Calculated properties

[PBEsol] AlMo2WN4 [P3m1, No. 156]: enthalpy of formation = -0.50 eV/atom
[RPA@r2SCAN] elpasolite AlLiK2H6 (remark: doubtful: it includes the strain energy of another functional's geometry): enthalpy of formation = -0.37 eV/atom
[HSE06+D3(BJ)] Bi2Sb4S4Te5 [Cm, No. 8] (remark: doubtful: it includes the strain energy of another functional's geometry): enthalpy of formation = -0.23 eV/atom
[MS0] GaIrFeHf [F-43m, No. 216] (remark: doubtful: it includes the strain energy of another functional's geometry): enthalpy of formation = -0.71 eV/atom
[PBEsol] SnSO5 [C2/c, No. 15]: enthalpy of formation = -1.50 eV/atom
[PBEsol] HfNb2TaO8 [Pmmm, No. 47]: enthalpy of formation = -2.86 eV/atom
[r2SCAN] GaNiRhMn [F-43m, No. 216]: enthalpy of formation = -0.54 eV/atom
[PBEsol] ZnAg2AsS4 [I-4, No. 82]: enthalpy of formation = -0.19 eV/atom
[HSE06] PdMnSrAs2 [I-4m2, No. 119] (remark: doubtful: it includes the strain energy of another functional's geometry): enthalpy of formation = -0.82 eV/atom
[HSE06] ZrSbSe [Immm, No. 71] (remark: doubtful: it includes the strain energy of another functional's geometry): enthalpy of formation = -1.08 eV/atom
[LDA] Ta2TiGe3Si3 [C2, No. 5] (remark: doubtful: it includes the strain energy of another functional's geometry): enthalpy of formation = -0.48 eV/atom
[PET-OMat-S (machine-learned potential)] ordered FeIn1.5Ga0.5Se4 [C2, No. 5]: enthalpy of formation = -0.41 eV/atom
[PBEsol] GaMg8 [I4/mmm, No. 139]: enthalpy of formation = -0.02 eV/atom
[HSE06+D3(BJ)] Al3B5N5P3 [Cm] (remark: doubtful: it includes the strain energy of another functional's geometry): enthalpy of formation = -0.63 eV/atom
[r2SCAN+D3(BJ)] Ta5Te2 [I4/mmm, No. 139]: enthalpy of formation = -0.22 eV/atom
[SevenNet-l3i5 (machine-learned potential)] IrNaK2H6 [Fm-3m, No. 225]: enthalpy of formation = -0.35 eV/atom